Computed values

Formula	Space group	Case	Theory	Calculated E<sub>gap</sub> [eV]	expt.
Cs<sub>2</sub>GeCl<sub>3</sub>F	Pnma, #62	-	DD-r2SCANH with spin-orbit coupling	5.38	-
Be<sub>5</sub>ZnAs<sub>2</sub>Se<sub>3</sub>	C222<sub>1</sub>, #20	-	r2SCAN+rVV10	1.38	-
Ge<sub>3</sub>SiO<sub>8</sub>	P3<sub>2</sub>21, #154	-	DFT-HSE06	5.85	-
Mg<sub>2</sub>BN<sub>2</sub>Cl	P-6m2, #187	-	DFT-HSE06	4.35	-
thortveitite-type yttrium disilicate	-	-	DFT-HSE06	6.60	-
zinc-blende AlP	F-43m	-	HSE06+D3	2.22	band gap 2.42 eV (298 K)
Sr4Ni3O9	P321	no spin	r2SCAN+U	0.00	-
CsMgP7	P212121	-	an optimally tuned hybrid with spin-orbit coupling	3.55	-